DFT results

Compound  Symmetry  System  Theory  Remark  Result
Cu$_{2}$HgGeSe$_{3}$S  Cm, #8  (110) surface plane, top layer Hg, then Se and Cu  r2SCAN  -  work function 4.8 eV
Zn$_{3}$P$_{2}$S$_{8}$  P$\bar{4}$n2, #118  In$_\text{Zn}$, 4h position, fractional coordinates 0, 0.5, 0.02  r²SCAN with HSE06 band edges  further charges may be stable  zero phonon line (hole capture at charge -1) 2.38 eV; relaxation energy (hole capture at charge -1) 0.74 eV; emission peak if radiative (hole capture at charge -1) 1.64 eV; emission width at 300 K (hole capture at charge -1) 0.48 eV
thortveitite-type Mn2P2O7  C2/m  (11-1) surface, ending in half a plane of O over half a plane of O and P  r²SCAN+U  -  surface energy 0.9 J/m2
W(S$_{1-x}$Se$_{x}$)$_{2}$ (x = 0.111)  P6$_{3}$/mmc, #194  random substitutional alloy  r²SCAN+rVV10  -  mean nearest neighbour distances (W–S) 2.41 Å; mean nearest neighbour distances (W–Se) 2.53 Å
Sc$_{2}$In$_{4}$O$_{9}$  P$\bar{3}$c1, #165  Mg$_\text{Sc}$  r²SCAN with HSE06 band edges  further charges may be stable  emission width at 300 K (electron capture at charge 0) 0.62 eV
LaAl$_{2}$Ge$_{2}$  P$\bar{3}$m1, #164  v$_\text{Al}^{0}$, Al-rich growth conditions  r2SCAN  -  formation energy 0.4 eV
Ga$_{7}$AlAs$_{8}$  F$\bar{4}$3m, #216  As$_\text{Al}$  r²SCAN with HSE06 band edges  further charges may be stable  zero phonon line (hole capture at charge 0) 0.83 eV; relaxation energy (hole capture at charge 0) 0.15 eV; mean phonon energy (hole capture at charge 0) 23 meV; lower bound on the Huang Rhys factor (hole capture at charge 0) 6.4; classical barrier to nonradiative capture (hole capture at charge 0) 0.80 eV; emission peak if radiative (hole capture at charge 0) 0.69 eV
orthorhombic-I HfO2  Pbca  O vacancy, site 8c at 0.0 0.02 0.74  DD-RSH-CAM  further charges may be stable  transition level above valence band (-1/-2) 6.42 eV; transition level below conduction band (-1/-2) 0.57 eV
ZnTe  -  C migration by the interstitial mechanism, zinc-blende, charge -2  r2SCAN  this method missed its lab check  migration barrier (in all three dimensions) 0.91 eV
4H-SnS$_{2}$  P6$_{3}$mc, #186  H$_\text{i}$  r²SCAN+rVV10 with HSE06 band edges  further charges may be stable  unpaired electrons (charge +1) 0.00; unpaired electrons (charge 0) 1
HfZr$_{3}$O  Pm$\bar{3}$m, #221  (110) surface plane, top layer half a plane of Zr, then HfZrO  r2SCAN  -  surface energy 2.1 J/m2
SrB$_{2}$S$_{4}$  P2$_{1}$/c, #14  (010) surface plane, top layer S, then B  r2SCAN  -  calculated gap at face 3.12 eV